Q³ α-cristobalite SiO2(101) surface (4.9 SiOH nm⁻²), band of the Hf-N stretch of N bonded to two C and Hf (mixed with the rock of CH3 bonded to C; one mode per cell) at the reacting site before the step O-Hf(NEtMe)(OH)2* + H2O → O-Hf(OH)3* + HNEtMe (earlier: Hf(NEtMe)4 binds at O-H and loses NEtMe as HNEtMe, then H2O replaces the grafted group's NEtMe with OH, releasing HNEtMe (twice)), cell area 1.6 nm² by r²SCAN+rVV10 (remark: such values missed their lab check in r2SCAN+rVV10; less sure, as it couples to atoms that were held) => harmonic normal-mode frequency 572 cm⁻¹, harmonic wavenumber with deuterium substituted for hydrogen 503 cm⁻¹